Computed values

With PET-OMAD-S (machine-learned potential), we obtain for the (110) W2Pt3Pd surface (space group Pmm2) (6.8 Å thick film) a specific surface energy of 2.3 J m-2.
With HISS, we obtain for the (0001) Fe3Ni surface (space group R-3m) (4.0 Å thick film) (remark: doubtful: it includes the strain energy of another functional's geometry) a specific surface energy of 2.0 J m-2.
Calculations on the (100) surface of CaMnOS (space group Cmc21) (9.4 Å film) with DFT-PBEsol (remark: not the ground state) yield a specific surface energy of 0.9 J m-2.
Calculations on the (010) Pb6Se5Te surface (space group C2/m) (13.1 Å thick film) with hybrid DFT (HSE06) (remark: doubtful: it includes the strain energy of another functional's geometry) yield a specific surface energy of 0.3 J m-2.
Calculations on the (11-20) surface of BaAgP (space group P63/mmc) (6.6 Å film) with SevenNet-l3i5 (machine-learned potential) yield a specific surface energy of 0.6 J m-2.
With DFT (LDA), we obtain for the (110) surface of Y5Cu4Ga (space group P4/mmm) (9.7 Å film) (remark: doubtful: it includes the strain energy of another functional's geometry) a specific surface energy of 1.3 J m-2.
Calculations on the (101) SrBe2N2 surface (space group I4/mcm) (8.9 Å thick film) with DFT (r2SCAN) yield a specific surface energy of 1.4 J m-2.
With HSE03, we obtain for the (11-20) NiSiP2 surface (space group P3m1) (3.4 Å thick film) (remark: doubtful: it includes the strain energy of another functional's geometry) a specific surface energy of 0.9 J m-2.
Calculations on the (010) surface of CdTe (space group Pbca) (18.4 Å film) with DFT-PBEsol yield a specific surface energy of 0.2 J m-2.
Calculations on the (100) surface of Mg2HfGa5 (space group I4/mmm) (6.0 Å film) with DFT-PBEsol yield a specific surface energy of 1.1 J m-2.
Calculations on the (100) AlB2PAs2 surface (space group Imm2) (5.3 Å thick film) with DFT (r2SCAN) yield a specific surface energy of 1.2 J m-2.
With PBEsol+D3(BJ), we obtain for the (010) CsRbHOCl surface (space group Cm) (12.9 Å thick film) (remark: doubtful: it includes the strain energy of another functional's geometry) a specific surface energy of 0.4 J m-2.
With DFT-PBEsol, we obtain for the (010) surface of Cr5MnRh6 (space group Cmmm) (11.3 Å film) (remark: not the ground state; doubtful) a specific surface energy of 3.1 J m-2.
With DFT-PBEsol, we obtain for the (110) NbAu surface (space group P4/mmm) (6.0 Å thick film) a specific surface energy of 2.1 J m-2.
Calculations on the (110) surface of Ti4CuGa5 (space group P4/m) (8.8 Å film) with DFT (LDA) (remark: doubtful: it includes the strain energy of another functional's geometry) yield a specific surface energy of 2.2 J m-2.
With DFT-PBEsol, we obtain for the (10-10) TiCu2 surface (space group P63/mmc) (8.3 Å thick film) a specific surface energy of 1.9 J m-2.